DFT results

Task: estimate the r²SCAN+rVV10 result for neutral copper in an interstitial position in W2TiMoTe8 (Pmm2) (24 atoms per supercell, pure elements as reference).
Answer: defect formation energy 1.17 eV

Task: estimate the r²SCAN+SOC result for a titanium-for-lanthanum substitution in anti-ThCr2Si2-type La2BiO2 (substituted fraction x = 1/10) (remark: doubtful: it includes the strain energy of another functional's geometry).
Answer: substitution energy 2.57 eV

Q: What does optPBE-vdW give for a titanium-for-hafnium substitution in Co2HfSi2 (I4/mmm) (substituted fraction x = 1/5)?
A: The density of states within about 0.4 eV of the Fermi level is 0.570 states/eV per atom.

Task: estimate the v2-sregTM result for the (100) surface of TaMo2B2 (P4/mbm) (6.1 Å film).
Answer: work function 4.51 eV

Q: What does DFT-r2SCAN give for a copper-for-chromium substitution in Hf2Mo3Cr (R-3m) (substituted fraction x = 1/4)?
A: The lattice constant a is 5.264 Å, the lattice constant c is 12.84 Å, the mean distance from the doped site to its 6 nearest neighbours is 2.650 Å and the change in volume per atom is 0.147 %.

Task: estimate the r²SCAN+D3(BJ)-ATM result for neutral hafnium on the platinum site in HfPtPd2 (P4/mmm) (32-atom supercell) (remark: doubtful: the average over energy may be far from the value at the Fermi level itself, and can even change the other way).
Answer: density of states within about 0.4 eV of the Fermi level 0.328 states/eV per atom

Task: estimate the DFT-HSE06 result for the (10-10) surface of BaMg2 (P63/mmc) (17.0 Å film).
Answer: work function 2.34 eV

Task: estimate the PET-OMat-S (machine-learned potential) result for MgBeCd2Te4 (Cm).
Answer: lowest optical phonon at the zone centre (negative if imaginary) 30.87 cm⁻¹

Q: What does HISS give for the (10-10) surface of VNi3 (P63/mmc) (8.5 Å film)?
A: The work function is 4.94 eV.

Q: What does LAK give for neutral nitrogen in an interstitial position in TiWAl6 (C2/m) (24 atoms per supercell, pure elements as reference) (remark: doubtful: it includes the strain energy of another functional's geometry)?
A: The defect formation energy is 0.45 eV.

Task: estimate the rev-vdW-DF2 result for a zirconium-for-hafnium substitution in Hf2AlGe4 (P-4m2) (substituted fraction x = 1/8) (remark: doubtful: it includes the strain energy of another functional's geometry).
Answer: substitution energy -0.38 eV

Task: estimate the r²SCAN+rVV10 result for the (100) surface of Fr4RbBr5 (Immm) (10.2 Å film).
Answer: surface energy 0.24 J/m²

Task: estimate the TASK result for Lu2SnGeO7 (Imma).
Answer: calculated band gap 4.52 eV

Q: What does DFT-PBEsol give for a (100) slab of Ti2Ni2Al (P4/mbm) (film 13.4 angstroms in thickness)?
A: The surface energy is 2.55 J/m².

Task: estimate the DFT-PBEsol result for Hf3Zr2TiAg6 (Cmm2).
Answer: bulk modulus 128 GPa

Q: What does PET-OMat-S (machine-learned potential) give for a tin-for-cobalt substitution (site 2 of 2) in C14 TaCo2 (substituted fraction x = 1/24)?
A: The substitution energy is 1.01 eV.

Task: estimate the r²SCAN+rVV10 result for Ge substituting for Sn in alpha-SnO (P4/nmm) (1 in 16).
Answer: lattice constant a 3.778 Å, lattice constant c 4.749 Å, mean distance from the doped site to its 4 nearest neighbours 2.069 Å and change in volume per atom -1.108 %

Q: What does PET-OMAD-S (machine-learned potential) give for V11Pt (Immm)?
A: The volume is 13.0 Å³ per atom.

Q: What does r²SCAN+D3(BJ)-ATM give for the (001) surface of K2UO4 (I4/mmm) (13.2 Å film)?
A: The ionization potential is 4.17 eV.

Task: estimate the TASK result for HoOF (R-3m).
Answer: net moment 1.33 μB per atom

Q: What does DFT-HSE06 give for the (010) surface of MgZnS2 (Pmc21) (6.8 Å film)?
A: The electron affinity is 2.86 eV.

Task: estimate the DFT-HSE06 result for a bromine-for-oxygen substitution (site 4 of 4) in BaH2I2O7 (C2/c) (substituted fraction x = 1/14) (remark: doubtful: a missing or small moment may come from starting with too little spin, or none).
Answer: calculated widest gap near the Fermi level 2.373 eV, calculated gap between filled and empty levels 0.000 eV, net spin moment of the cell 0.000 μB and largest spin moment on one atom 0.000 μB

Q: What does r²SCAN+rVV10 give for a (11-20) slab of CoNi2InSb (P-6m2) (film 8.2 angstroms in thickness)?
A: The surface energy is 1.34 J/m².

Task: estimate the DFT-PBEsol result for a lithium-for-beryllium substitution in K2SrBe2F8 (R-3m) (substituted fraction x = 1/8).
Answer: substitution energy 5.38 eV